Computed values

We ran rev-vdW-DF2 on the net deposition reaction Ti(C₆H₆)₂ (g) + 2 SiH₃Cl (g) -> TiSi₂ (s) + 2 C₆H₆ (g) + 2 H₂ (g) + 2 HCl (g) (remark: this method missed its lab check, putting depositions too far uphill) and found that its reaction energy (electronic) is -0.45 eV, its Δ_rG at 200 °C, p_i = 1 bar for every gas is -2.15 eV, its Δ_rG at 300 °C, p_i = 1 bar for every gas is -2.49 eV and its Δ_rG at 400 °C, p_i = 1 bar for every gas is -2.82 eV.

When the reaction 2 MoOCl4(g) + 4 NH3(g) → Mo2N(s) + 3/2 N2(g) + 8 HCl(g) + 2 H2O(g) is calculated with RPBE//rev-vdW-DF2 (remark: this method missed its lab check, putting depositions too far uphill), the reaction energy (electronic) is 4.14 eV, the Δ_rG at 200 °C, p_i = 1 bar for every gas is -0.19 eV, the Δ_rG at 300 °C, p_i = 1 bar for every gas is -0.91 eV and the Δ_rG at 400 °C, p_i = 1 bar for every gas is -1.64 eV.

We ran r2SCAN+rVV10//rev-vdW-DF2 on the reaction MoO2(acac)2(g) + 11/3 O3(g) → Mo(s) + 10 CO(g) + 7 H2O(g) (acac: acetylacetonate) (remark: this method missed its lab check, putting depositions too far uphill) and found that its reaction energy (electronic) is -15.01 eV, its Δ_rG at 200 °C, p_i = 1 bar for every gas is -24.78 eV, its Δ_rG at 300 °C, p_i = 1 bar for every gas is -26.69 eV and its Δ_rG at 400 °C, p_i = 1 bar for every gas is -28.57 eV.

We ran rev-vdW-DF2 on the net deposition reaction HfI₄ (g) + 2 SiH₄ (g) -> HfSi₂ (s) + 2 H₂ (g) + 4 HI (g) (remark: this method missed its lab check, putting depositions too far uphill) and found that its reaction energy (electronic) is 2.84 eV, its Δ_rG at 200 °C, p_i = 1 bar for every gas is 1.01 eV, its Δ_rG at 300 °C, p_i = 1 bar for every gas is 0.68 eV and its Δ_rG at 400 °C, p_i = 1 bar for every gas is 0.34 eV.

When the reaction Ni(iPr-dad)2(g) + 12 HCOOH(g) → Ni(s) + 4 HCN(g) + 24 CO(g) + 26 H2(g) (iPr-dad: 1,4-diisopropyl-1,4-diazabutadiene) is calculated with r2SCAN+rVV10//rev-vdW-DF2 (remark: this method missed its lab check, putting depositions too far uphill), the reaction energy (electronic) is 43.11 eV, the Δ_rG at 200 °C, p_i = 1 bar for every gas is 8.85 eV, the Δ_rG at 300 °C, p_i = 1 bar for every gas is 3.13 eV and the Δ_rG at 400 °C, p_i = 1 bar for every gas is -2.62 eV.

We ran rev-vdW-DF2 on the reaction Ru(hfac)2(CO)2(g) + 3 O2(g) + 10/3 NH3(g) → Ru(s) + 12 CO(g) + 5/3 N2(g) + 12 HF(g) (hfac: hexafluoroacetylacetonate) (remark: this method missed its lab check, putting depositions too far uphill) and found that its reaction energy (electronic) is -1.81 eV, its Δ_rG at 200 °C, p_i = 1 bar for every gas is -16.84 eV, its Δ_rG at 300 °C, p_i = 1 bar for every gas is -19.68 eV and its Δ_rG at 400 °C, p_i = 1 bar for every gas is -22.52 eV.

When the reaction Co(CO)3(NO)(g) + O3(g) → Co(s) + 3 CO2(g) + NO(g) is calculated with optB88-vdW//rev-vdW-DF2 (remark: this method missed its lab check, putting depositions too far uphill), the reaction energy (electronic) is -7.04 eV, the Δ_rG at 200 °C, p_i = 1 bar for every gas is -8.06 eV, the Δ_rG at 300 °C, p_i = 1 bar for every gas is -8.27 eV and the Δ_rG at 400 °C, p_i = 1 bar for every gas is -8.48 eV.

When the reaction NiCp(NO)(g) + 5/2 [AlH(CH3)2]2(g) → NiAl(s) + AlCp(g) + 3 Al(CH3)3(g) + HCHO(g) + 3 H2(g) + 1/2 N2(g) is calculated with RPBE//rev-vdW-DF2 (remark: this method missed its lab check, putting depositions too far uphill), the reaction energy (electronic) is 0.17 eV, the Δ_rG at 200 °C, p_i = 1 bar for every gas is -3.48 eV, the Δ_rG at 300 °C, p_i = 1 bar for every gas is -4.16 eV and the Δ_rG at 400 °C, p_i = 1 bar for every gas is -4.84 eV.

We ran RPBE//rev-vdW-DF2 on the reaction ZrCp2Cl2(g) + 2 SiCl4(g) + 10 H2(g) → ZrSi2(s) + 5 C2H4(g) + 10 HCl(g) (remark: this method missed its lab check, putting depositions too far uphill) and found that its reaction energy (electronic) is 7.46 eV, its Δ_rG at 200 °C, p_i = 1 bar for every gas is 5.58 eV, its Δ_rG at 300 °C, p_i = 1 bar for every gas is 5.06 eV and its Δ_rG at 400 °C, p_i = 1 bar for every gas is 4.56 eV.

We ran RPBE//rev-vdW-DF2 on Ti₅Si₃ deposition via 5 Ti(CH₃)Cl₃(g) + 11 Si₂H₆(g) → Ti₅Si₃(s) + 15 SiH₃Cl(g) + 4 SiH₄(g) + 5 CH₄(g) (remark: this method missed its lab check, putting depositions too far uphill) and found that its reaction energy (electronic) is -3.48 eV, its Δ_rG at 200 °C, p_i = 1 bar for every gas is -6.62 eV, its Δ_rG at 300 °C, p_i = 1 bar for every gas is -7.32 eV and its Δ_rG at 400 °C, p_i = 1 bar for every gas is -7.99 eV.

When the reaction Rh(hfac)(CO)2(g) + 1/2 CH3OH(g) → Rh(s) + 1/2 Hhfac(g) + CF3CHO(g) + 1/4 C2H4(g) + 5/2 CO(g) (Hhfac: hexafluoroacetylacetone (enol), hfac: hexafluoroacetylacetonate) is calculated with optB88-vdW//rev-vdW-DF2 (remark: this method missed its lab check, putting depositions too far uphill), the reaction energy (electronic) is 2.45 eV, the Δ_rG at 200 °C, p_i = 1 bar for every gas is 0.13 eV, the Δ_rG at 300 °C, p_i = 1 bar for every gas is -0.31 eV and the Δ_rG at 400 °C, p_i = 1 bar for every gas is -0.74 eV.

When the net deposition reaction Mo(CO)₆ (g) + 8 SiHCl₃ (g) -> MoSi₂ (s) + 6 SiCl₄ (g) + 6 CO (g) + 4 H₂ (g) is calculated with r2SCAN+rVV10//rev-vdW-DF2 (remark: this method missed its lab check, putting depositions too far uphill), the reaction energy (electronic) is 3.77 eV, the Δ_rG at 200 °C, p_i = 1 bar for every gas is -0.50 eV, the Δ_rG at 300 °C, p_i = 1 bar for every gas is -1.29 eV and the Δ_rG at 400 °C, p_i = 1 bar for every gas is -2.08 eV.

When the reaction W(C6H6)2(g) + 6 O2(g) → W(s) + 12 CO(g) + 6 H2(g) is calculated with rev-vdW-DF2 (remark: this method missed its lab check, putting depositions too far uphill), the reaction energy (electronic) is -11.30 eV, the Δ_rG at 200 °C, p_i = 1 bar for every gas is -20.80 eV, the Δ_rG at 300 °C, p_i = 1 bar for every gas is -22.46 eV and the Δ_rG at 400 °C, p_i = 1 bar for every gas is -24.12 eV.

When the reaction 5 Al(CH3CH(CH2)CH3)3(g) + TiI4(g) → TiAl(s) + 4 Al(CH3CH(CH2)CH3)2I(g) + 7 CH3C(CH2)CH3(g) + 7/2 H2(g) is calculated with optB88-vdW//rev-vdW-DF2 (remark: this method missed its lab check, putting depositions too far uphill), the reaction energy (electronic) is 4.44 eV, the Δ_rG at 200 °C, p_i = 1 bar for every gas is -2.73 eV, the Δ_rG at 300 °C, p_i = 1 bar for every gas is -4.02 eV and the Δ_rG at 400 °C, p_i = 1 bar for every gas is -5.31 eV.

When the reaction 27 Mo2N(s) + Mo((CH3)3CN)2(N(CH3)2)2(g) → 12 Mo2C(s) + 31 MoN(s) + 15 H2(g) is calculated with optB88-vdW//rev-vdW-DF2 (remark: this method missed its lab check, putting depositions too far uphill), the reaction energy (electronic) is -5.97 eV, the Δ_rG at 200 °C, p_i = 1 bar for every gas is -15.30 eV, the Δ_rG at 300 °C, p_i = 1 bar for every gas is -16.53 eV and the Δ_rG at 400 °C, p_i = 1 bar for every gas is -17.77 eV.

We ran RPBE//rev-vdW-DF2 on the reaction Pt(acac)2(g) + 19 O3(g) → Pt(s) + 6 CO2(g) + 4 CO(g) + 19 O2(g) + 7 H2O(g) (acac: acetylacetonate) (remark: this method missed its lab check, putting depositions too far uphill) and found that its reaction energy (electronic) is -63.75 eV, its Δ_rG at 200 °C, p_i = 1 bar for every gas is -75.15 eV, its Δ_rG at 300 °C, p_i = 1 bar for every gas is -77.51 eV and its Δ_rG at 400 °C, p_i = 1 bar for every gas is -79.83 eV.